First-principles data

[DFT (PBEsol)] PrBi2O4Cl [P4/mmm, tetragonal]: net magnetic moment μ = 0.23 μ_B/atom